Simulation summary

According to DFT-HSE06, the (100) face of Ga4Sc2La in Immm, No. 71 (film 4.1 angstroms in thickness) (remark: doubtful: it includes the strain energy of another functional's geometry) has a γ_surf of 1.33 J/m^2.